First-principles data

Formula	Symmetry	System	Method	Remark	Summed spin population Σρ(C) [electrons]	Summed spin population Σρ(Mg) [electrons]	Summed spin population Σρ(Si) [electrons]
4H-silicon carbide	P63mc	carbon-on-silicon antisite defect next to a magnesium dopant on a silicon site (C_Si–Mg_Si), 4H phase, net charge 0, total spin 1, silicon h site and silicon k site, approximate point group C1	r2SCAN on HSE06 geometries	the ground state is unsure	1.89	0.05	0.06